When a free-standing 2D crystal of monoclinic hafnium telluride (HfTe$_3$) [P2$_1$/m] (2 layers) is calculated with PBEsol, the work function is 4.7 eV. When a (100) slab of orthorhombic CoPd intermetallic [Pmmn] (7.9 Å film) is calculated with r2SCAN, the work function is 4.4 eV. When P substituting for S (site 1 of 3) in a sheet of HfZrS3Se (8.33% P) is calculated with LDA (remark: doubtful: the k-mesh, or the interpolation on it, may be too coarse), the work function is 6.3 eV. We ran rev-vdW-DF2 on a free-standing 2D crystal of tetragonal Fe$_2$SSe [P4mm] (1 layer) (remark: doubtful) and found that its work function is 5.0 eV. We ran PW91 on a (110) slab of B2 FeAl (4.0 Å film) and found that its work function is 4.4 eV. We ran PW91 on a (100) slab of orthorhombic AgCuAu$_2$Sn$_2$ intermetallic [Immm] (8.1 Å film) and found that its work function is 4.2 eV. We ran vdW-DF-cx on a (11$\bar{2}$0) slab of rhombohedral GeBiTe$_2$ [R$\bar{3}$m] (8.3 Å film) and found that its work function is 4.3 eV. When a free-standing 2D crystal of monoclinic vanadium tin sulfide (VSnS$_4$) [C2/m] (1 layer) is calculated with LDA, the work function is 6.1 eV. We ran PBEsol on a (11$\bar{2}$0) slab of trigonal tantalum molybdenum nitride (TaMoN$_2$) [P3m1] (9.2 Å film) and found that its work function is 3.9 eV. We ran PBEsol on a (110) slab of tetragonal SnP (13.5 Å film) and found that its work function is 4.3 eV. We ran LDA on a free-standing 2D crystal of monoclinic HfTiS$_2$Se$_2$ [Pm] (1 layer) and found that its work function is 5.7 eV. We ran r2SCAN on a (010) slab of orthorhombic scandium niobium silicide (ScNbSi$_2$) [Pmc2$_1$] (15.6 Å film) and found that its work function is 3.8 eV. When a (11$\bar{2}$0) slab of rhombohedral WSiC$_2$ [R3m] (4.6 Å film) is calculated with PBEsol, the work function is 4.7 eV. When the (11-20) surface of δ-WN [P-6m2] (8.5 Å film) is calculated with PBE, the work function is 4.5 eV. As measured, WN (phase not stated) has a work function of 5 eV. We ran PBEsol on a (001) slab of pyrite-type AuSb$_2$ (6.7 Å film) and found that its work function is 4.6 eV. We ran r2SCAN on the (100) surface of Nb2Mo3 [C2/m] (13.0 Å film) and found that its work function is 4.0 eV. We ran PBEsol on a (110) slab of L10 FePt [P4/mmm] (9.5 Å film) and found that its work function is 5.0 eV. When S-site As (As$_{S}$) (next to 2 Mo and 1 Nb) in a sheet of niobium molybdenum sulfide (NbMoS$_4$) (12.5% As) is calculated with PBE (remark: doubtful), the work function is 5.9 eV. When a (010) slab of orthorhombic Hf$_4$NbC$_3$N$_2$ [Imm2] (9.0 Å film) is calculated with r2SCAN, the work function is 2.9 eV. We ran LDA on a (001) slab of tetragonal WSi$_2$ [I4/mmm] (7.9 Å film) and found that its work function is 4.6 eV. In the lab, WSi2 (I4/mmm) shows a work function of 4.62 eV. When a (10$\bar{1}$1) slab of rhombohedral GeSb$_2$Te$_4$ (7.5 Å film) is calculated with PBEsol, the work function is 4.9 eV. When a (010) slab of orthorhombic nickel silicide (NiSi) [Pmmn] (9.8 Å film) is calculated with PBEsol, the work function is 5.0 eV. Measurements on NiSi (Pnma) find a work function of 4.82 eV. When a (001) slab of cubic ZrC (11.7 Å film) is calculated with PBEsol, the work function is 4.2 eV. Experimentally, ZrC (Fm-3m) has a work function of 3.8 eV. When a sheet of MoReS4 [Pmma] (2 layers) is calculated with rev-vdW-DF2, the work function is 4.4 eV.